Calculations on ZnHgCd2Te4 (P-4m2, tetragonal) with LDA yield a bulk modulus of 49 GPa.

Calculations on Sr3BaLi4P4 (C2/m, monoclinic) with PBEsol yield a bulk modulus of 46 GPa.

With PET-MAD-S 1.6 (machine-learned potential), we obtain for Be2Na2SbAs (P-6m2, hexagonal) ((1,1) superlattice) a bulk modulus of 38 GPa.

With PBEsol, we obtain for CaMnSiCO6 (R3) a bulk modulus of 87 GPa.

Calculations on Ti6PdAg (Pm-3) with EAM (force field) yield a bulk modulus of 104 GPa.

Calculations on In2CdGeSb2As2 (Fmm2, orthorhombic) with LDA yield a bulk modulus of 54 GPa.

Calculations on ZnAgAsS4 (I-4, tetragonal) with SevenNet-l3i5 (machine-learned potential) yield a bulk modulus of 28 GPa.

With r2SCAN, we obtain for Hg2Ge2P3Bi (C2, monoclinic) a bulk modulus of 61 GPa.

With PET-MAD-S 1.6 (machine-learned potential), we obtain for Al4PAs2Sb (Pmm2, orthorhombic) a bulk modulus of 64 GPa.

With PBEsol, we obtain for Ti3La6O2 (I4/mmm, tetragonal) a bulk modulus of 33 GPa.

With PBEsol, we obtain for Hf3N (P6322) a bulk modulus of 163 GPa.

Calculations on W2MoNb2Al (C2/m, monoclinic) with r2SCAN yield a bulk modulus of 221 GPa.

With PET-OMat-S (machine-learned potential), we obtain for InLaSe2 (Pmn21, orthorhombic) a bulk modulus of 46 GPa.

With HSE06, we obtain for Al2VHf (P4/mmm, tetragonal) a bulk modulus of 130 GPa.

With PBEsol, we obtain for Cu4Pt (I4/m, tetragonal) a bulk modulus of 191 GPa.

Calculations on Cs4SSe (R-3m, rhombohedral) with PET-OMAD-S (machine-learned potential) yield a bulk modulus of 14 GPa.